Computed values

With PET-OMAD-S (machine-learned potential), we obtain for the (001) surface of LaAuIn [Pnma] (12.3 Å film) a surface energy of 1.00 J/m². Calculations on the point defect Al_Ga (5-fold site) in Ga3K [F222, #22] (1 in 18) with PBEsol yield a substitution energy of 0.30 eV.